[r²SCAN] NaBTiO4 (space group I-4): formation energy = -2.81 eV/atom
[HSE06+D3(BJ)] Hf2ZrTiS4Se4 (space group P1): formation energy = -1.62 eV/atom
[r²SCAN] KAsTe2 (space group R3m): formation energy = -0.47 eV/atom
[MACE-MPA-0 (machine-learned potential)] CrPd2Zn (space group Fmmm): formation energy = -0.24 eV/atom
[MACE-MPA-0 (machine-learned potential)] Zr2PdAu3 (space group P4mm): formation energy = -0.67 eV/atom
[vdW-DF-cx] Co2Fe (space group C2/c) (remark: doubtful: it includes the strain energy of another functional's geometry): formation energy = 0.06 eV/atom
[r2SCAN+D3(BJ)] Li2LaAlO4 (space group I-42m): formation energy = -3.05 eV/atom
[r²SCAN] InAlTe2 (space group Cm): formation energy = -0.45 eV/atom